Calculated properties

When TlAsF6 in R-3 (+3% biaxial strain in the (11-20) plane, other dimensions held) is calculated with BEEF-vdW, the ΔE vs. the undeformed cell is 1.365 meV atom⁻¹ and the average in-plane stress (tensile positive) is 0.935 GPa.
We ran DFT (PBEsol) on Ru₂Co₂Ni in No. 10 (ε_biax = -2% in the (001) plane) and found that its lowest zone-center optical phonon frequency (negative if imaginary) is 93.53 1/cm.
When Mg3ZnO4 in Pmmm (-1.2% biaxial strain in the (001) plane) is calculated with HSE06 hybrid DFT, the theoretical Eg^dir is 5.541 eV.
We ran M06-SX on gallium nitride (GaN) and found that its theoretical band gap is 3.6 eV. In the lab, GaN (P63mc) shows a band gap of 3.44 eV (hexagonal, 298 K).
We ran r2SCAN+rVV10 on Sn₂ZrSiO₆ in No. 146 (remark: doubtful: two programs disagree under rVV10) and found that its unit-cell parameter c is 20.40 Å.
We ran r2SCAN meta-GGA on ordered In₀.₇₅Ga₀.₂₅P in No. 6 and found that its a is 6.721 Å, its b is 4.082 Å, its unit-cell parameter c is 7.089 Å, its density is 4.594 g/cm^3, its ⟨dNN⟩ is 2.462 Å and its lattice parameter β (conventional cell) is 90.02 degrees.
We ran DFT-LDA on SrZnPtO4 in P2/m and found that its average electronic part of the relative permittivity is 4.803 and its direction-averaged n(0) is 2.192.
We ran HSE06 hybrid DFT on Nb2Ta3V in R-3m and found that its DOS within ~0.4 eV of EF is 0.920 states/eV per atom, its maximum zone-centre phonon frequency ω_max of the modelled cell is 312.1 1/cm and its mixing enthalpy with respect to Fd3̄m NbV₂ and Fd3̄m NbTa₂ is -3.917 meV atom⁻¹.
We ran DFT-LDA on AgLiSn₂Br₆ in No. 146 (remark: doubtful: it includes the strain energy of another functional's geometry) and found that its formation enthalpy is -1.0 eV/atom.
We ran HSEsol on 4Hb-tantalum disulfide (biaxially strained by +1% in the (0001) plane, cell otherwise fixed) and found that its theoretical band gap is 0.0 eV.
We ran HSE06 hybrid DFT on SrPdBi₂O₆ in No. 146 and found that its theoretical band gap is 2.2 eV.
When ZrNiGe in Pnma (on the lattice of TiNiGe) is calculated with vdW-DF2, the DOS within ~0.4 eV of EF is 0.432 states/eV per atom.
When KRb₂CuO₂ in No. 139 is calculated with SOGGA, the lowest zone-center optical phonon frequency (negative if imaginary) is 59.33 1/cm.
We ran r2SCAN+rVV10 on HfWMo₂S₈ in No. 5 and found that its lowest zone-center optical phonon frequency (negative if imaginary) is 101.2 1/cm.
When Pt₉Al₂Ga in No. 164 is calculated with PET-OMat-S (machine-learned potential), the lowest zone-center optical phonon frequency (negative if imaginary) is 17.51 1/cm.
We ran HSE06+D3(BJ) on TaOCl₂Br in No. 12 and found that its theoretical band gap is 3.8 eV.
We ran SG4 on KCdSbI5Br in P1 and found that its me* is 0.86 m_0.
We ran DFT (PBEsol) on hafnium germanate (HfGeO₄) in No. 65 and found that its theoretical band gap is 1.6 eV.
We ran GFN1-xTB (tight binding) on InAlPAs in No. 160 (ε_biax = -1% in the (0001) plane) and found that its mean atomic volume is 23 A^3/atom.
When Sr₃Cu₂O₅ in No. 71 is calculated with r2SCAN meta-GGA, the DOS within ~0.4 eV of EF is 0.192 states/eV per atom.
We ran r2SCAN meta-GGA on VWSi₂C₄ in No. 156 and found that its formation enthalpy is 0.0 eV/atom.
When Hf₂ZrS₂Se₂Te₂ in No. 12 is calculated with r2SCAN+D3(BJ), the formation enthalpy is -1.5 eV/atom.
We ran r2SCAN+rVV10 on In₃Al₂AsSb₄ in No. 160 and found that its mean atomic volume is 31 A^3/atom.
We ran B3PW91 on In₃Ga₂AlSb₆ in No. 25 and found that its theoretical Eg^dir is 0.902 eV.